Computed values

formula; functional; remark; exchange rate per path with a surface atom at 25 °C [s⁻¹]; exchange rate per path with a surface atom at 100 °C [s⁻¹]; exchange rate per path with a surface atom at 250 °C [s⁻¹]; exchange rate per path with a surface atom at 400 °C [s⁻¹]
single Pt atom adsorbed on the Cu(100) surface at a biaxial tensile strain of 3%; transition-state theory on PBEsol with r2SCAN+rVV10's prefactor; "not checked against measurements; the prefactor is assumed, and may be tenfold off"; 13000; 610000; 4.9e+07; 5.5e+08